First-principles data

CH3OH* dissociation to CH2OH* and H* on the PhEt-covered Ru(10-15) surface (1.8 PhEt/nm²) (1.69 nm² cell, PhEt: ethylbenzene) was studied in harmonic transition-state theory on RPBE//rev-vdW-DF2 (remark: the reactant is unbound in this method, so this means little), where its log10 of the forward rate constant in s⁻¹ (200 °C) equals 6.0, its log10 of the forward rate constant in s⁻¹ (300 °C) equals 7.0 and its log10 of the forward rate constant in s⁻¹ (400 °C) equals 7.8. the reaction Mo((CH3)3CN)2(N(CH3)2)2* → Mo((CH3)3CN)2(CH3NCH2)(N(CH3)2)* + H* on Mo(110) precovered with 4.6 O per nm² (1.75 nm² of surface per periodic cell) was studied in harmonic transition-state theory on optB88-vdW//rev-vdW-DF2 (remark: the same calculation in rev-vdW-DF2 missed its lab check on clean surfaces' barriers; may be too fast, as any rise to the separated fragments isn't counted), where its log10 of the forward rate constant in s⁻¹ (200 °C) equals 8.6, its log10 of the forward rate constant in s⁻¹ (300 °C) equals 9.3, its log10 of the forward rate constant in s⁻¹ (400 °C) equals 9.8 and its log10 of the reaction probability per collision from the gas (300 °C, if the layer doesn't block it) equals 0.0.